DFT results

| compound | case | method | remark | result |
|---|---|---|---|---|
| W(110) (clean surface) | reaction HfCl4 → HfCl3* + Cl* at a full inhibitor layer of ethanol (bound by EtOH → C2H5O* + ½ H2; 6.7 per nm²), 1.48 nm² surface unit cell, gas-phase pressure of 10 Pa | transition-state theory on optB88-vdW//r²SCAN+rVV10 | not checked against measurements; a product has no bond to the surface, and might desorb; from a constrained structure, not a true saddle; includes a rearrangement of the surface; the inhibitors move aside, over an unknown barrier; the top may be a constrained point on the way into the layer; with estimated vibrations | log kb (base 10, backward reaction, s⁻¹) at 250 °C -6.7 |
| amorphous Si3N4, surface groups: 4.3 NH2/nm² + 4.3 NH/nm² | reaction N-H* + SiMe3Cl → N-SiMe3* + HCl (SiMe3Cl = chlorotrimethylsilane), 1.16 nm² surface unit cell, gas-phase pressure of 10 Pa | transition-state theory on HSE06-D3(BJ)//r²SCAN+rVV10 | r2SCAN+rVV10 missed its lab check on sticking probabilities; its edge-sharing tetrahedra may be unusually reactive; one patch of a glass that a learned potential made; the adsorbed by-product has given its proton to another atom; the slab has a lower form | log kb (base 10, backward reaction, s⁻¹) at 250 °C 0.9 |
| amorphous HfO2 with 6.7 OH/nm² | reaction [C11H19O2]* + HfCl4 → Cl* + [C11H19O2]HfCl3* at a full inhibitor layer of 2,2,6,6-tetramethyl-3,5-heptanedione (enol) (bound by Hthd + OH* → C11H19O2* + H2O; 1.7 per nm²), 1.19 nm² surface unit cell, gas-phase pressure of 10 Pa | transition-state theory on r²SCAN+rVV10 | not checked against measurements; an unconfirmed saddle; in the adsorbed product the ligand only bridges to the surface; one patch of a glass that a learned potential made; with estimated vibrations | log kb (base 10, backward reaction, s⁻¹) at 250 °C 4.2 |
| amorphous TiO2 with 4.1 OH/nm² | reaction O-H* + Hf(NMe2)4 → O-Hf(NMe2)3* + HNMe2 (Hf(NMe2)4 = tetrakis(dimethylamido)hafnium) at a full inhibitor layer of pyridine (bound by pyridine + H* → C5H6N*; 1.4 per nm²), 1.46 nm² surface unit cell, gas-phase pressure of 10 Pa | transition-state theory on rev-vdW-DF2//r²SCAN+rVV10 | not checked against measurements; from a constrained structure, not a true saddle; includes a rearrangement of the surface; one patch of a glass that a learned potential made; the reference layer relaxed to a lower form; with estimated vibrations | log kb (base 10, backward reaction, s⁻¹) at 250 °C 4.0 |
| Pt(111) (clean surface) | reaction RuCp2 → C10H9Ru* + H* (by C-H scission; RuCp2 = bis(cyclopentadienyl)ruthenium), 1.07 nm² surface unit cell, gas-phase pressure of 10 Pa | transition-state theory on rev-vdW-DF2//r²SCAN+rVV10 | this method missed its lab check on sticking probabilities; a higher saddle may lie on the way; its electronic state is in doubt; with estimated vibrations | log kb (base 10, backward reaction, s⁻¹) at 250 °C 8.4; log10 of the reaction probability at 250 °C 0.0 |
| Ru(0001) (clean surface) | reaction [C2H5O]* + MoO2Cl2 → Cl* + [C2H5O]MoO2Cl at a full inhibitor layer of ethanol (bound by EtOH → C2H5O* + ½ H2; 5.7 per nm²), 1.57 nm² surface unit cell, gas-phase pressure of 10 Pa | transition-state theory on rev-vdW-DF2//r²SCAN+rVV10 | not checked against measurements; a higher saddle may lie on the way; a lower path may exist; from a constrained structure, not a true saddle; the top may be a constrained point on the way into the layer; with estimated vibrations | log kb (base 10, backward reaction, s⁻¹) at 400 °C 5.8; log10 of the reaction probability at 400 °C -5.6 |
| Cu2O(100) with 5.6 bridging OH per nm² (a model of copper's native oxide) | reaction HfCl4 → HfCl3* + Cl* at a full inhibitor layer of ethanol (bound by EtOH + OH* → C2H5O* + H2O; 5.6 per nm²), less one molecule per cell,, 1.43 nm² cell, gas at 10 Pa | transition-state theory on HSE06-D3(BJ)//r²SCAN+rVV10 | not checked against measurements; a higher saddle may lie on the way; a product has no bond to the surface, and might desorb; with estimated vibrations | log kb (base 10, backward reaction, s⁻¹) at 250 °C 2.7 |
| hydroxylated m-ZrO2(-111) with 4.5 bridging OH/nm² | reaction Zr(NMe2)4 → Zr(NMe2)3* + NMe2* (Zr(NMe2)4 = tetrakis(dimethylamido)zirconium) at a full inhibitor layer of (dimethylamino)trimethylsilane (bound by SiMe3(NMe2) + H* → SiC3H9* + C2H7N; 3.0 per nm²), 1.33 nm² surface unit cell, gas-phase pressure of 10 Pa | transition-state theory on HSE06-D3(BJ)//r²SCAN+rVV10 | not checked against measurements; a higher saddle may lie on the way; from a constrained structure, not a true saddle; other bonds change too; with estimated vibrations | log kb (base 10, backward reaction, s⁻¹) at 250 °C -4.2 |
| amorphous Al2O3 with 7.2 OH per nm² | reaction [C6H6N]* + MoOF4 → F* + [C6H6N]MoOF3 at a full inhibitor layer of aniline (bound by aniline + OH* → C6H6N* + H2O; 4.5 per nm²), less one molecule per cell,, 1.11 nm² cell, gas at 10 Pa | transition-state theory on r²SCAN+rVV10 | not checked against measurements; from a constrained structure, not a true saddle; in the adsorbed product the ligand only bridges to the surface; its electronic state is in doubt; one patch of a glass that a learned potential made; the slab has a lower form; with estimated vibrations | log kb (base 10, backward reaction, s⁻¹) at 400 °C 11.2 |
| amorphous MoO3 surface bearing 4.1 OH groups per square nanometer, a model of the native oxide on Mo metal | reaction O-H* + HfI4 → O-HfI3* + HI, 1.46 nm² surface unit cell, gas-phase pressure of 10 Pa | transition-state theory on optB88-vdW//r²SCAN+rVV10 | r2SCAN+rVV10 missed its lab check on sticking probabilities; one patch of a glass that a learned potential made | log kb (base 10, backward reaction, s⁻¹) at 250 °C 8.2; log10 of the reaction probability at 250 °C 0.0 |
| clean (100)-oriented TiN surface | reaction [CH3O]* + Hf(NMe2)4 → NMe2* + [CH3O]Hf(NMe2)3 (Hf(NMe2)4 = tetrakis(dimethylamido)hafnium) at a full inhibitor layer of trimethoxy(propyl)silane (bound by Si(nPr)(OMe)3 → SiC5H13O2* + CH3O*; 1.7 per nm²), less one molecule per cell,, 1.78 nm² surface unit cell, gas-phase pressure of 10 Pa | transition-state theory on r²SCAN+rVV10 | not checked against measurements; from a constrained structure, not a true saddle; in the adsorbed product the ligand only bridges to the surface; its electronic state is in doubt; the constraint may raise the top; the products lie above the transition state; with estimated vibrations | log kb (base 10, backward reaction, s⁻¹) at 250 °C 7.4 |
| amorphous Ta2O5 with 4.7 OH/nm² | reaction O-H* + Hf(NMe2)4 → O-Hf(NMe2)3* + HNMe2 (Hf(NMe2)4 = tetrakis(dimethylamido)hafnium) at a full inhibitor layer of acetic acid (bound by AcOH + OH* → C2H3O2* + H2O; 3.9 per nm²), less one molecule per cell,, 1.27 nm² surface unit cell, gas-phase pressure of 10 Pa | transition-state theory on rev-vdW-DF2//r²SCAN+rVV10 | not checked against measurements; from a constrained structure, not a true saddle; one patch of a glass that a learned potential made; the slab has a lower form; with estimated vibrations | log kb (base 10, backward reaction, s⁻¹) at 250 °C 7.0; log10 of the reaction probability at 250 °C -0.6 |